Calculated properties

With DFT (r2SCAN), we obtain for zirconium arsenide (Zr3As) (space group #82) a volumetric mass density of 6.94 g cm⁻³, a ΔE vs. competing phases of 16 meV atom⁻¹, an E_coh per atom of 5.80 eV per atom and a N(EF) of 0.52 per eV per atom.